Sc$_{2}$RuSi$_{2}$ [C2/m], (010) facet, terminated by Sc$_{2}$RuSi$_{2}$ over Sc$_{2}$RuSi$_{2}$ by r²SCAN => surface energy σ 2.1 J/m^2
KPt$_{2}$S$_{3}$ [R-3m], (0001) facet, terminated by K over 3 S by r²SCAN => surface energy σ 0.2 J/m^2
Y2Si2O7 [P21/m], (103) surface, ending in SiO2 over Y2O3 by r²SCAN => surface energy σ 1.4 J/m^2
ZrCr$_{2}$ [Cmcm], (010) facet, terminated by Cr over 2 Zr by r²SCAN => surface energy σ 1.9 J/m^2
Ca2ZrO4 [Pbam], (110) surface, ending in Ca over O by r²SCAN => surface energy σ 1.4 J/m^2
HgCd$_{2}$O$_{3}$ [R-3m], (10-11) facet, terminated by half a layer of O over Cd by r²SCAN => surface energy σ 0.8 J/m^2
sulvanite-type Cu$_{3}$NbTe$_{4}$, (100) facet, terminated by half a layer of Cu over 2 Te by r2SCAN+rVV10 => surface energy σ 0.6 J/m^2
BaGe(AsO$_{4}$)$_{2}$ [C2/m], (001) facet, terminated by half a layer of Ba over O by r²SCAN => surface energy σ 0.8 J/m^2
SrAg2SiSe2S2 [C2], (10-1) surface, ending in Se over S by r²SCAN => surface energy σ 0.3 J/m^2
Fe$_{7}$Pt [Im-3m], (211) facet, terminated by half a layer of Fe over Fe$_{3}$Pt by r²SCAN => surface energy σ 2.6 J/m^2
GaAlN2 [P3m1], (11-20) surface, ending in GaAlN2 over GaAlN2 by r²SCAN => surface energy σ 2.2 J/m^2
tetragonal ZrO$_{2}$, (100) facet, terminated by half a layer of ZrO$_{2}$ over ZrO$_{2}$ by r²SCAN => surface energy σ 1.4 J/m^2 [experiment: ZrO2 (tetragonal, P42/nmc): mean surface energy = 0.9 J/m² (powder, nanostructure, surface enthalpy, nanocrystalline, area from XRD crystallite size, oxide melt solution calorimetry)]
Y$_{2}$Ni$_{3}$PdGa$_{4}$ [P-4m2], (112) facet, terminated by NiGa over Y$_{2}$NiPdGa$_{2}$ by r²SCAN => surface energy σ 1.3 J/m^2
Sc6Ni5 [Immm], (100) surface, ending in Sc6Ni5 over Sc6Ni5 by r²SCAN => surface energy σ 1.4 J/m^2
YCoGe$_{2}$ [Cmcm], (010) facet, terminated by Ge over Y by r²SCAN => surface energy σ 1.4 J/m^2
ordered Ba$_{0.2}$Sr$_{0.8}$O [C2/m], (31-2) facet, terminated by BaSr$_{4}$O$_{5}$ over BaSr$_{4}$O$_{5}$ by r²SCAN => surface energy σ 0.6 J/m^2